According to r2SCAN with spin–orbit coupling, Fe₂MoSi in P4/mmm, no. 123 has an orbital moments (spins along a, Fe) of 0.050 μB.
At the r2SCAN with spin–orbit coupling level, YMn₆Co₆ in Immm, no. 71 shows an orbital moments (spins along c, Y) of -0.013 μB and an orbital moments (spins along a, Y) of -0.009 μB.
According to r2SCAN with spin–orbit coupling, FeIr₂ in P3̄m1, no. 164 has an orbital moments (spins along c, Ir) of 0.008 μB, an orbital moments (spins along a, Fe) of 0.097 μB and an orbital moments (spins along a, Ir) of 0.006 μB.
At the r2SCAN with spin–orbit coupling level, Fr₂KMn₂F₇ in I4/mmm, no. 139 shows an orbital moments (spins along c, Mn) of 0.002 μB and an orbital moments (spins along [1 −1 0], Mn) of 0.002 μB.
According to r2SCAN with spin–orbit coupling, ZrTaFeRu in P4mm, no. 99 has an orbital moments (spins along a, Zr) of -0.013 μB and an orbital moments (spins along a, Ta) of -0.006 μB.
At the r2SCAN with spin–orbit coupling level, MoCrRuPt in Pmmm, no. 47 shows an orbital moments (spins along c, Cr) of 0.015 μB, an orbital moments (spins along c, Pt) of 0.023 μB, an orbital moments (spins along a, Mo) of -0.003 μB and an orbital moments (spins along a, Cr) of 0.007 μB.
At the r2SCAN with spin–orbit coupling level, MnNi₉Sb₂ in P4/mmm, no. 123 shows an orbital moments (spins along c, Mn) of 0.014 μB and an orbital moments (spins along a, Mn) of 0.016 μB.
According to r2SCAN with spin–orbit coupling, Fe₂Ni₂Pd₂Pt in C2/m, no. 12 has an orbital moments (spins along b, Fe) of 0.065 μB, an orbital moments (spins along b, Pd) of 0.024 μB, an orbital moments (spins along b, Pt) of 0.102 μB, an orbital moments (spins along [1 0 −0.80], Fe) of 0.063 μB and an orbital moments (spins along [1 0 −0.80], Ni) of 0.055 μB.
According to r2SCAN with spin–orbit coupling, KFeSe₂ in C2/c, no. 15 has an orbital moments (spins along b, Fe) of 0.068 μB and an orbital moments (spins along [1 0 0.42], Fe) of 0.067 μB.
At the r2SCAN with spin–orbit coupling level, MnFeOTe in P2₁/m, no. 11 shows an orbital moments (spins along [1 0 0.13], Mn) of -0.003 μB, an orbital moments (spins along [1 0 0.13], Fe) of 0.072 μB, an orbital moments (spins along [1 0 0.13], Te) of -0.004 μB, an orbital moments (spins along b, Mn) of 0.013 μB, an orbital moments (spins along b, Fe) of 0.065 μB and an orbital moments (spins along b, Te) of 0.009 μB.
At the r2SCAN with spin–orbit coupling level, Ni₄PdPt in C2/m, no. 12 shows an orbital moments (spins along b, Pd) of 0.013 μB, an orbital moments (spins along [0.52 0 1], Pd) of 0.031 μB and an orbital moments (spins along [0.52 0 1], Pt) of 0.134 μB.
At the r2SCAN with spin–orbit coupling level, TiCrSi in P4/nmm, no. 129 shows an orbital moments (spins along c, Cr) of -0.011 μB and an orbital moments (spins along a, Cr) of -0.011 μB.
According to r2SCAN with spin–orbit coupling, Co₂ZnAl₃ in P4/mmm, no. 123 has an orbital moments (spins along c, Co) of 0.023 μB and an orbital moments (spins along a, Co) of 0.024 μB.
At the r2SCAN with spin–orbit coupling level, Fe₄CoIr in C2/m, no. 12 shows an orbital moments (spins along [1 0 0.28], Co) of 0.072 μB, an orbital moments (spins along [1 0 0.28], Ir) of 0.089 μB, an orbital moments (spins along [0.09 0 1], Co) of 0.075 μB and an orbital moments (spins along [0.09 0 1], Ir) of 0.103 μB.
According to r2SCAN with spin–orbit coupling, La₂VAgN in P4/mmm, no. 123 has an orbital moments (spins along c, Ag) of -0.008 μB, an orbital moments (spins along a, La) of -0.007 μB and an orbital moments (spins along a, Ag) of -0.004 μB.
At the r2SCAN with spin–orbit coupling level, NiAs-type iron monoantimonide in P6₃/mmc, no. 194 shows an orbital moments (spins along c, Sb) of 0.005 μB, an orbital moments (spins along [120], Fe) of 0.096 μB and an orbital moments (spins along [120], Sb) of 0.003 μB.
According to r2SCAN with spin–orbit coupling, CrTi₃Te₆ in R3̄, no. 148 has an orbital moments (spins along c, Cr) of 0.001 μB, an orbital moments (spins along c, Te) of 0.014 μB and an orbital moments (spins along a, Te) of 0.017 μB.
According to r2SCAN with spin–orbit coupling, FeZn2Al in I-4m2 has an orbital moments (spins along c, Fe) of 0.056 μB and an orbital moments (spins along a, Fe) of 0.048 μB.
At the r2SCAN with spin–orbit coupling level, Sr₂BiFeO₆ in Fm3̄m, no. 225 shows an orbital moments (spins along c, Fe) of 0.014 μB.
According to r2SCAN with spin–orbit coupling, MoSe₂Cl₁₂ in Fdd2, no. 43 has an orbital moments (spins along c, Mo) of -0.112 μB and an orbital moments (spins along a, Mo) of -0.073 μB.
According to r2SCAN with spin–orbit coupling, La2Ru3Zn in R-3m has an orbital moments (spins along c, La) of -0.005 μB, an orbital moments (spins along c, Ru) of 0.047 μB and an orbital moments (spins along a, Ru) of 0.044 μB.
According to r2SCAN with spin–orbit coupling, Ti₂CoNiPt₂Zn₂ in P4̄m2, no. 115 has an orbital moments (spins along c, Co) of 0.039 μB and an orbital moments (spins along [110], Co) of 0.041 μB.
According to r2SCAN with spin–orbit coupling, CoRuZnSn in F4̄3m, no. 216 has an orbital moments (spins along [1 −1 1], Sn) of -0.002 μB and an orbital moments (spins along [110], Sn) of 0.002 μB.
At the r2SCAN with spin–orbit coupling level, VNi₇As₂ in I4/mmm, no. 139 shows an orbital moments (spins along a, V) of 0.003 μB.
According to r2SCAN with spin–orbit coupling, Ga₂CrS₄ in P1̄, no. 2 has an orbital moments (spins along [0.57 1 −0.16], Cr) of -0.024 μB and an orbital moments (spins along [0.99 1 0.41], Cr) of -0.009 μB.
At the r2SCAN with spin–orbit coupling level, Zn2MnPd2O8 in C2/m shows an orbital moments (spins along [1 0.32 −0.15], Mn) of -0.014 μB.
According to r2SCAN with spin–orbit coupling, CaFeRuB2 in I-4m2 has an orbital moments (spins along a, Fe) of 0.049 μB.
At the r2SCAN with spin–orbit coupling level, Tl₂FePd₃S₆ in P3̄m1, no. 164 shows an orbital moments (spins along [0.03 −0.03 1], Fe) of 0.044 μB and an orbital moments (spins along [110], Fe) of 0.046 μB.
According to r2SCAN with spin–orbit coupling, CoNi₂Ir in P2/m, no. 10 has an orbital moments (spins along [1 0 0.97], Co) of 0.083 μB, an orbital moments (spins along [1 0 0.97], Ir) of 0.058 μB, an orbital moments (spins along [−0.95 0 1], Co) of 0.091 μB and an orbital moments (spins along [−0.95 0 1], Ir) of 0.066 μB.
At the r2SCAN with spin–orbit coupling level, caesium tetrachloroferrate(III) (CsFeCl₄) in Pnma, no. 62 shows an orbital moments (spins along b, Fe) of 0.028 μB and an orbital moments (spins along c, Fe) of 0.028 μB.
According to r2SCAN with spin–orbit coupling, Y₂MgFeC in P4/mmm, no. 123 has an orbital moments (spins along c, Fe) of 0.061 μB and an orbital moments (spins along a, Fe) of 0.030 μB.
At the r2SCAN with spin–orbit coupling level, Sc4MnRh5 in P4/mmm shows an orbital moments (spins along c, Mn) of 0.012 μB and an orbital moments (spins along a, Mn) of 0.013 μB.